Calculated properties

Within r2SCAN, Mg9PdSi10P20 (P1) is found to have a mass density of 2.45 g/cm^3, an energy above the convex hull of competing phases of 60 meV atom⁻¹ and an E_coh per atom of 3.80 eV atom⁻¹.
Within r2SCAN+rVV10, AgNdS2 (R-3m) is found to have a mass density of 5.89 g/cm^3 and an energy above the convex hull of competing phases of 70 meV atom⁻¹.
Within r2SCAN, GaRh2Mg (P4/mmm) is found to have a mass density of 8.86 g/cm^3, an energy above the convex hull of competing phases of 19 meV atom⁻¹, an E_coh per atom of 4.57 eV atom⁻¹ and a DOS at the Fermi level of 0.27 per eV per atom.
Within r2SCAN+U, NaCa3CeV3O13 (P-1) is found to have a mass density of 3.76 g/cm^3 and an energy above the convex hull of competing phases of 30 meV atom⁻¹.
Ba6N (Pnma) was studied in r2SCAN+D3, where its mass density equals 3.85 g/cm^3, its energy above the convex hull of competing phases equals 15 meV atom⁻¹ and its DOS at the Fermi level equals 0.56 per eV per atom.
Within r2SCAN, Ni3La2 (Cmcm) is found to have a mass density of 7.30 g/cm^3, an energy above the convex hull of competing phases of 12 meV atom⁻¹, an E_coh per atom of 4.62 eV atom⁻¹ and a DOS at the Fermi level of 0.80 per eV per atom.
Within r2SCAN, AlZn2Au3 (P-3m1) is found to have a mass density of 13.17 g/cm^3, an E_coh per atom of 3.06 eV atom⁻¹ and a DOS at the Fermi level of 0.216 per eV per atom.
Within optB86b-vdW, CaBaSi (P4/nmm) is found to have a mass density of 3.49 g/cm^3, an energy above the convex hull of competing phases of -28 meV atom⁻¹ and a DOS at the Fermi level of 0.03 per eV per atom.
TlCsTe2 (I4/mcm) was studied in r2SCAN+rVV10, where its mass density equals 6.24 g/cm^3, its energy above the convex hull of competing phases equals 11 meV atom⁻¹ and its E_coh per atom equals 2.73 eV atom⁻¹.
Within r2SCAN+rVV10, Hg3Ge23 (Pm-3n) is found to have a mass density of 6.37 g/cm^3 and an E_coh per atom of 3.64 eV atom⁻¹.
Within r2SCAN, MgCrTi2N4 (I-4m2) is found to have a mass density of 5.07 g/cm^3, an energy above the convex hull of competing phases of 27 meV atom⁻¹, an E_coh per atom of 5.68 eV atom⁻¹ and a DOS at the Fermi level of 0.20 per eV per atom.
Within r2SCAN, Fe2Sr2BaN4 (Pnnm) is found to have a mass density of 4.73 g/cm^3 and an E_coh per atom of 4.46 eV atom⁻¹.
Within r2SCAN, Th2NS (R-3m) is found to have a mass density of 10.46 g/cm^3, an energy above the convex hull of competing phases of 61 meV atom⁻¹, an E_coh per atom of 6.78 eV atom⁻¹ and a DOS at the Fermi level of 0.54 per eV per atom.
Ga2Zn2CaBaO7 (Pc) was studied in r2SCAN, where its mass density equals 5.22 g/cm^3, its energy above the convex hull of competing phases equals 21 meV atom⁻¹ and its E_coh per atom equals 4.80 eV atom⁻¹.
TaLa3SeS6 (P6_3) was studied in r2SCAN, where its mass density equals 5.07 g/cm^3, its energy above the convex hull of competing phases equals 37 meV atom⁻¹ and its E_coh per atom equals 5.64 eV atom⁻¹.
lutetium oxyselenide (P-3m1) was studied in r2SCAN+rVV10, where its mass density equals 9.55 g/cm^3, its energy above the convex hull of competing phases equals -84 meV atom⁻¹ and its E_coh per atom equals 6.92 eV atom⁻¹.